With ωB97X-D3(BJ), we obtain for gaseous CH2FCF3⁺ (doublet, cation of: 1,1,1,2-tetrafluoroethane) a minimum Hirshfeld charge on a single F atom of 0.05 e, a most positive F net atomic charge by Hirshfeld partitioning of 0.06 e, a CH₂ group charge (Hirshfeld) of 0.43 e, a net Hirshfeld charge on the carbon atom carrying no hydrogen atoms of 0.35 e, a lowest Hirshfeld spin population on a single F atom of 0.09 and a maximum Hirshfeld atomic spin population for F of 0.14. Calculations on gaseous c-C4H3F5⁺ (doublet, cation of: 1,1,2,2,3-pentafluorocyclobutane) with ωB97X-D3(BJ) yield a minimum Hirshfeld charge on a single F atom of -0.04 e, a most positive F net atomic charge by Hirshfeld partitioning of 0.04 e, a lowest Hirshfeld charge q(C) among C atoms with no bonded H neighbors of 0.24 e, a highest Hirshfeld atomic charge of any C without C–H bonds of 0.26 e, a CH₂ group charge (Hirshfeld) of 0.17 e and a CH group charge (Hirshfeld) of 0.18 e. Calculations on gaseous C2F5CN (name: pentafluoropropionitrile) with ωB97X-D3(BJ) yield a minimum Hirshfeld charge on a single F atom of -0.06 e, a most positive F net atomic charge by Hirshfeld partitioning of -0.04 e, a minimum Hirshfeld charge on a single C atom of 0.06 e, a most positive C net atomic charge by Hirshfeld partitioning of 0.21 e and a charge on the N atom from Hirshfeld population analysis (HPA) of -0.16 e. Calculations on gaseous C6F12O⁺ (doublet, cation of: perfluoro(2-methyl-3-pentanone)) with ωB97X-D3(BJ) yield a minimum Hirshfeld charge on a single F atom of -0.05 e, a most positive F net atomic charge by Hirshfeld partitioning of 0.01 e, a minimum Hirshfeld charge on a single C atom of 0.09 e, a most positive C net atomic charge by Hirshfeld partitioning of 0.25 e, a charge on the O atom from Hirshfeld population analysis (HPA) of 0.05 e and a lowest Hirshfeld spin population on a single F atom of 0.00. Calculations on gaseous c-C3F6O (name: hexafluoropropylene oxide) with ωB97X-D3(BJ) yield a minimum Hirshfeld charge on a single F atom of -0.07 e, a most positive F net atomic charge by Hirshfeld partitioning of -0.05 e, a minimum Hirshfeld charge on a single C atom of 0.07 e, a most positive C net atomic charge by Hirshfeld partitioning of 0.21 e and a charge on the O atom from Hirshfeld population analysis (HPA) of -0.14 e. With ωB97X-D3(BJ), we obtain for gaseous C2F5COF⁺ (doublet, cation of: pentafluoropropionyl fluoride) a minimum Hirshfeld charge on a single F atom of -0.01 e, a most positive F net atomic charge by Hirshfeld partitioning of 0.10 e, a minimum Hirshfeld charge on a single C atom of 0.21 e, a most positive C net atomic charge by Hirshfeld partitioning of 0.34 e, a charge on the O atom from Hirshfeld population analysis (HPA) of 0.02 e and a lowest Hirshfeld spin population on a single F atom of 0.01. Calculations on gaseous CF3CH=CHCF3⁻ (doublet, anion of: (E)-1,1,1,4,4,4-hexafluoro-2-butene) with ωB97X-D3(BJ) yield a minimum Hirshfeld charge on a single F atom of -0.17 e, a most positive F net atomic charge by Hirshfeld partitioning of -0.12 e, a Hirshfeld charge on each C atom that bears no H of 0.15 e, a Hirshfeld partial charge of each CH moiety of -0.23 e, a lowest Hirshfeld spin population on a single F atom of 0.01 and a maximum Hirshfeld atomic spin population for F of 0.04. Calculations on gaseous 1-C4F8⁻ (doublet, anion of: octafluoro-1-butene) with ωB97X-D3(BJ) yield a minimum Hirshfeld charge on a single F atom of -0.16 e, a most positive F net atomic charge by Hirshfeld partitioning of -0.09 e, a minimum Hirshfeld charge on a single C atom of -0.21 e, a most positive C net atomic charge by Hirshfeld partitioning of 0.17 e, a lowest Hirshfeld spin population on a single F atom of 0.00 and a maximum Hirshfeld atomic spin population for F of 0.08. With ωB97X-D3(BJ), we obtain for gaseous CH2FCF2⁻ (singlet, in loosely held pieces, anion of: 1,1,2-trifluoroethyl radical) a minimum Hirshfeld charge on a single F atom of -0.69 e and a most positive F net atomic charge by Hirshfeld partitioning of -0.10 e. Calculations on gaseous CF3SF5⁻ (doublet, anion of: trifluoromethylsulfur pentafluoride) with ωB97X-D3(BJ) yield a minimum Hirshfeld charge on a single F atom of -0.38 e, a most positive F net atomic charge by Hirshfeld partitioning of -0.10 e, a charge on the C atom from Hirshfeld population analysis (HPA) of 0.14 e, a charge on the S atom from Hirshfeld population analysis (HPA) of 0.40 e, a lowest Hirshfeld spin population on a single F atom of 0.00 and a maximum Hirshfeld atomic spin population for F of 0.32. With ωB97X-D3(BJ), we obtain for gaseous CF3C≡CF⁻ (doublet, anion of: tetrafluoropropyne) a minimum Hirshfeld charge on a single F atom of -0.16 e, a most positive F net atomic charge by Hirshfeld partitioning of -0.14 e, a minimum Hirshfeld charge on a single C atom of -0.38 e, a most positive C net atomic charge by Hirshfeld partitioning of 0.15 e, a lowest Hirshfeld spin population on a single F atom of 0.00 and a maximum Hirshfeld atomic spin population for F of 0.11. Calculations on gaseous CF3OCF=CF2 (name: perfluoro(methyl vinyl ether)) with ωB97X-D3(BJ) yield a minimum Hirshfeld charge on a single F atom of -0.06 e, a most positive F net atomic charge by Hirshfeld partitioning of -0.04 e, a minimum Hirshfeld charge on a single C atom of 0.07 e, a most positive C net atomic charge by Hirshfeld partitioning of 0.29 e and a charge on the O atom from Hirshfeld population analysis (HPA) of -0.14 e. Calculations on gaseous c-C3F6⁺ (doublet, rearranged, cation of: hexafluorocyclopropane) with ωB97X-D3(BJ) yield a minimum Hirshfeld charge on a single F atom of 0.00 e, a most positive F net atomic charge by Hirshfeld partitioning of 0.07 e, a minimum Hirshfeld charge on a single C atom of 0.15 e, a most positive C net atomic charge by Hirshfeld partitioning of 0.28 e, a lowest Hirshfeld spin population on a single F atom of 0.02 and a maximum Hirshfeld atomic spin population for F of 0.07. With ωB97X-D3(BJ), we obtain for gaseous CF3NF2⁺ (doublet, cation of: pentafluoromethylamine) a minimum Hirshfeld charge on a single F atom of 0.04 e, a most positive F net atomic charge by Hirshfeld partitioning of 0.14 e, a charge on the C atom from Hirshfeld population analysis (HPA) of 0.37 e, a charge on the N atom from Hirshfeld population analysis (HPA) of 0.23 e, a lowest Hirshfeld spin population on a single F atom of 0.00 and a maximum Hirshfeld atomic spin population for F of 0.15. With ωB97X-D3(BJ), we obtain for gaseous i-C3F7CN⁺ (doublet, much stretched, cation of: heptafluoroisobutyronitrile) (remark: DFT may falsely share the charge between the ion's pieces) a minimum Hirshfeld charge on a single F atom of -0.03 e, a most positive F net atomic charge by Hirshfeld partitioning of 0.07 e, a minimum Hirshfeld charge on a single C atom of 0.08 e, a most positive C net atomic charge by Hirshfeld partitioning of 0.39 e, a charge on the N atom from Hirshfeld population analysis (HPA) of -0.03 e and a lowest Hirshfeld spin population on a single F atom of 0.00. With ωB97X-D3(BJ), we obtain for gaseous C2HF3⁺ (doublet, cation of: trifluoroethylene) a minimum Hirshfeld charge on a single F atom of 0.09 e, a most positive F net atomic charge by Hirshfeld partitioning of 0.10 e, a CH group charge (Hirshfeld) of 0.38 e, a net Hirshfeld charge on the carbon atom carrying no hydrogen atoms of 0.34 e, a lowest Hirshfeld spin population on a single F atom of 0.09 and a maximum Hirshfeld atomic spin population for F of 0.14.